Calculations on an isolated neutral I–Re atom pair (lowest electronic state found, relative to the separated-atom limit) with scalar-relativistic ωB97M-V (remark: not checked against measurements) yield a V(r = 0.4 Å) of 8527.5 eV, a V(r = 0.45 Å) of 5912.3 eV, a V(r = 0.5 Å) of 4239.6 eV, a V(r = 0.6 Å) of 2340.1 eV, a V(r = 0.7 Å) of 1347.1 eV and a V(r = 0.8 Å) of 800.2 eV.
With scalar-relativistic PBE0, we obtain for an isolated neutral As–Br atom pair (lowest electronic state found, relative to the separated-atom limit) (remark: not checked against measurements) a V(r = 0.25 Å) of 11666.2 eV, a V(r = 0.3 Å) of 7518.5 eV, a V(r = 0.35 Å) of 5022.0 eV, a V(r = 0.4 Å) of 3513.5 eV, a V(r = 0.45 Å) of 2506.8 eV and a V(r = 0.5 Å) of 1830.5 eV.